Simulation summary

TaW3S3Se5 (Cm), V_Se^0 defect (site 1 of 5), 24-atom cell; HSE; density of states within about 0.4 eV of the Fermi energy 0.255 states/eV per atom
TiSn3S8 (P2/m), freestanding sheet, 1 layer; HSE06+D3; calculated band-gap energy 1.38 eV
Sr5Ge2Si (I4/mcm), N_i^0 defect, 32-atom cell; SG4; density of states within about 0.4 eV of the Fermi energy 0.628 states/eV per atom
NbIr4Al5 (P4/mmm), (110) face, 8.4 Å film; r²SCAN+SOC; density of states within about 0.2 eV of the Fermi energy 0.406 states/eV per atom
Bi2SSeI2 (Pm), freestanding sheet, 3 layers; HSEsol (remark: doubtful); ionization energy 6.34 eV
ScHfNi (Pnma), (001) face, 7.6 Å film; r²SCAN+rVV10; electron work function 3.07 eV
Mg2Sc2Ir4B (I4/mmm), (101) face, 14.0 Å film; HSE; density of states within about 0.2 eV of the Fermi energy 0.178 states/eV per atom
VPt4Pd2 (C2/m), neutral Pd-on-Pt antisite (next to 4 Pd, 6 Pt and 2 V), 28-atom cell, from the pure elements; GGA-PBEsol; defect formation energy 0.11 eV
ZB indium arsenide, W_In defect, 1 in 16; SCAN+rVV10; calculated E_LUMO − E_HOMO 0.000 eV
SrTi2Nb2O6 (P4/mmm), Ti_Nb^0 defect, 44-atom cell, from the pure elements; SCAN+rVV10 (remark: doubtful: it includes the strain energy of another functional's geometry); defect formation energy -0.90 eV
GdMnSb2O8 (P2); HLE17; magnetization M 0.92 μB per atom
Ti2IrGe2 (P4/mnc); PET-OMat-S (machine-learned potential); bulk elastic modulus 147 GPa
V2Ni13 (P-1), (010) face, 11.4 Å film; HSE; calculated band-gap energy 0.00 eV
TaPd2 (I4/mmm), (001) surface, 12.5 Å film; GGA-PBEsol; surface formation energy 2.32 J/m^2
RhPt2B (Pmmn), V_Pt^0 defect, 32-atom cell, from the pure elements; HSE (remark: doubtful: it includes the strain energy of another functional's geometry); defect formation energy 1.57 eV
Cs2K2ZnSb2 (R-3m), V_Zn^0 defect, 28-atom cell, from the pure elements; vdW-DF-C09 (remark: doubtful: it includes the strain energy of another functional's geometry); defect formation energy 0.67 eV